compound & space group & case & method & remark & result \\
\hline
SrCaTi2O6 & Cmcm & +2% biaxial strain in the (001) plane & GGA-PBEsol & - & strain energy 9.638 meV per atom; avg. in-plane stress (+ = tension) 6.648 GPa \\
MnFeNi6 intermetallic & P4/mmm & +1% biaxial strain in the (001) plane & PET-OMat-S (machine-learned potential) & - & strain energy 1.498 meV per atom; avg. in-plane stress (+ = tension) 2.106 GPa \\
W2S3Se & Cm & +2% biaxial strain in the (100) plane & LDA (VWN) & doubtful: it includes the strain energy of another functional's geometry & strain energy 22.68 meV per atom \\
quartz-type germanium dioxide & - & +0.75% uniaxial strain along [1-100] & GGA-PBEsol & - & strain energy 0.049 meV per atom; uniaxial stress σ (positive in tension) 0.339 GPa \\
moissanite-6H (silicon carbide) & - & +2% biaxial strain in the (0001) plane, other dimensions held & GGA-PBEsol & doubtful & strain energy 14.90 meV per atom \\
MnIn2TiO6 & P-6m2 & -3% uniaxial strain along [11-20], other dimensions held & DFT-LDA & doubtful & strain energy 10.80 meV per atom \\
Ga3As2Sb & Imm2 & -1.5% biaxial strain in the (001) plane & PET-OMat-S (machine-learned potential) & - & strain energy 3.517 meV per atom; avg. in-plane stress (+ = tension) -1.467 GPa \\
ordered W0.5Mo0.5S2 & - & sheet, +3% uniaxial strain in its plane, at right angles to a shortest lattice vector & GGA-PBEsol & - & strain energy 10.30 meV per atom; 2D uniaxial stress σ (positive in tension) 3.859 N/m \\
ordered Si0.5Ge0.5 & P3m1 & +2% biaxial strain in the (10-10) plane, other dimensions held & Tersoff (force field) & - & strain energy 10.78 meV per atom; avg. in-plane stress (+ = tension) 3.888 GPa \\
ordered W0.5Mo0.5Se2 & - & sheet, +2% biaxial strain in its plane & Stillinger-Weber (force field) & - & strain energy 10.91 meV per atom; mean normal membrane stress (tension positive) 2.670 N/m \\
ordered PbS0.5Te0.5 & R-3m & -0.5% biaxial strain in the (11-20) plane & PET-OMAD-S (machine-learned potential) & - & strain energy 0.381 meV per atom; avg. in-plane stress (+ = tension) -0.419 GPa \\
AlCd3GaO8Sn & Cm & -1% biaxial strain in the (010) plane & GGA-PBE & - & strain energy 1.871 meV per atom; avg. in-plane stress (+ = tension) -2.137 GPa \\